Calculated properties

a regular Al-O bond near the interface of amorphous Al2O3 on monolayer MoS2, 2.1 Å into the amorphous Al2O3 from interface 1, total charge 0, reaction: Al-O + H2 → Al-H + H-O / r2SCAN+rVV10 + transition-state theory with a kT/h prefactor (remark: one path at one site in one model; may include a change elsewhere in the stack; the end differs between HSE06 and r2SCAN; not checked against measurements) / log10 of the reverse-reaction rate per second with zero-point vibrational energy correction, 125 °C: 7.7 / log10 of the reverse-reaction rate per second with zero-point vibrational energy correction, 400 °C: 10.1
Si DB with two Si and one O nearest neighbours near the interface of Si(001)/SiO2/HfO2:Al, 0.4 Å into the Si from interface 4, the lower (001) face of Si against SiO2, total charge 0, reaction: Si• + H2 → Si-H + H / r2SCAN+rVV10 + transition-state theory with a kT/h prefactor (remark: one path at one site in one model; the released atom ends up bonded, not free; an end point may not be fully relaxed; more than one step, with one saddle converged; the same calculation in HSE06 missed its lab check) / log10 of the reverse-reaction rate per second with zero-point vibrational energy correction, 125 °C: 4.4 / log10 of the reverse-reaction rate per second with zero-point vibrational energy correction, 400 °C: 8.1
an O vacancy near the interface of SiO2 on relaxed Si0.25Ge0.75(001), 0.1 Å into the Si0.25Ge0.75 from interface 1, total charge 0, reaction: Si-Si + HF → Si-F + H-Si / RPBE + transition-state theory with a kT/h prefactor (remark: one path at one site in one model; an end point may not be fully relaxed; the path dips below its end; not checked against measurements) / log10 of the reverse-reaction rate per second with zero-point vibrational energy correction, 125 °C: -3.4 / log10 of the reverse-reaction rate per second with zero-point vibrational energy correction, 400 °C: 3.5
Si dangling bond back-bonded to three Si atoms near the Al2O3/Si(001) interface, 0.9 Å into the Si from interface 1, the upper (001) face of Si against Al2O3, total charge 0, reaction: Si-H → bare Si + H on a nearby anion / HSE06 + transition-state theory with a kT/h prefactor (remark: one path at one site in one model; the atom ends bonded to another, not bare; this method missed its lab check) / log10 of the reverse-reaction rate per second with zero-point vibrational energy correction, 125 °C: 6.2 / log10 of the reverse-reaction rate per second with zero-point vibrational energy correction, 400 °C: 9.2
ordinary bond between two As atoms in the near-interface region of Al2O3 on (001)-oriented, As-terminated In0.5Ga0.5As, 1.2 Å into the In0.5Ga0.5As from interface 1, the upper As-terminated (001) face of In0.5Ga0.5As against Al2O3, total charge 0, reaction: among the atoms of As-As + NH3, a step that breaks As-Al, O-Al and N-H and forms As-H / HSE06 + transition-state theory with a kT/h prefactor (remark: one path at one site in one model; a more direct path may be much lower; the products have a lower arrangement; not checked against measurements) / log10 of the reverse-reaction rate per second with zero-point vibrational energy correction, 125 °C: 1.5 / log10 of the reverse-reaction rate per second with zero-point vibrational energy correction, 400 °C: 6.4
a-ZrO2/a-Al2O3 interface with a nearby oxygen vacancy, 0.9 Å into the amorphous Al2O3 from interface 1, total charge +2, reaction: H in the O vacancy + H on a nearby anion → the vacancy + H2 / HSE06 + transition-state theory with a kT/h prefactor (remark: one path at one site in one model; an end point may not be fully relaxed; may include a change elsewhere in the stack; the products have a lower arrangement; not checked against measurements) / log10 of the reverse-reaction rate per second with zero-point vibrational energy correction, 125 °C: 3.8 / log10 of the reverse-reaction rate per second with zero-point vibrational energy correction, 400 °C: 7.8
DB_N (Si–N–Si site) in the vicinity of the SiO2-on-Si3N4 interface, 4.9 Å into the amorphous Si3N4 from interface 1, total charge +1, reaction: N-H → bare N + H on a nearby anion / HSE06 + transition-state theory with a kT/h prefactor (remark: one path at one site in one model; may include a change elsewhere in the stack; the products have a lower arrangement; not checked against measurements) / log10 of the reverse-reaction rate per second with zero-point vibrational energy correction, 125 °C: 5.4 / log10 of the reverse-reaction rate per second with zero-point vibrational energy correction, 400 °C: 8.7
Ge dangling bond back-bonded to three Ge atoms near the SiO2/Ge(001) interface, 1.1 Å into the Ge from interface 2, total charge +1, reaction: Ge-H → bare Ge + H in a nearby bond / HISS + transition-state theory with a kT/h prefactor (remark: one path at one site in one model; the products have a lower arrangement; a carrier stays in the bands, so the reacting atoms have another charge; not checked against measurements) / log10 of the reverse-reaction rate per second with zero-point vibrational energy correction, 125 °C: 5.0 / log10 of the reverse-reaction rate per second with zero-point vibrational energy correction, 400 °C: 8.5
O vacancy near the SiO2/Si0.5Ge0.5(001) interface, Si0.5Ge0.5 coherently strained to Si, 5.7 Å into the amorphous SiO2 from interface 1, total charge 0, reaction: Si-Si + HF → Si-F + H-Si / HISS + transition-state theory with a kT/h prefactor (remark: one path at one site in one model; not checked against measurements) / log10 of the reverse-reaction rate per second with zero-point vibrational energy correction, 125 °C: -40.9 / log10 of the reverse-reaction rate per second with zero-point vibrational energy correction, 400 °C: -18.7
O vacancy near the interface of SiO2 on the polar faces of 4H-SiC, 3.1 Å into the amorphous SiO2 from interface 1, the Si face, (0001), of 4H-SiC against SiO2, total charge 0, reaction: Si-Si + NH3 → Si-NH2 + H-Si / r2SCAN+rVV10 + transition-state theory with a kT/h prefactor (remark: one path at one site in one model; the bonds that change differ from those named; an end point may not be fully relaxed; the products have a lower arrangement; not checked against measurements) / log10 of the reverse-reaction rate per second with zero-point vibrational energy correction, 125 °C: -12.6 / log10 of the reverse-reaction rate per second with zero-point vibrational energy correction, 400 °C: -2.0
SiO2 on Si0.75Ge0.25(110) coherently strained to Si, Si dangling bond (backed by three Si, a centre of the Pb family) near the interface, 0.7 Å into the Si0.75Ge0.25 from interface 2, total charge 0, reaction: Si• + H2O → Si-OH + H / LC-ωPBE + transition-state theory with a kT/h prefactor (remark: one path at one site in one model; the bonds that change differ from those named; the released atom ends up bonded, not free; the products have a lower arrangement; not checked against measurements) / log10 of the reverse-reaction rate per second with zero-point vibrational energy correction, 125 °C: 6.1 / log10 of the reverse-reaction rate per second with zero-point vibrational energy correction, 400 °C: 9.1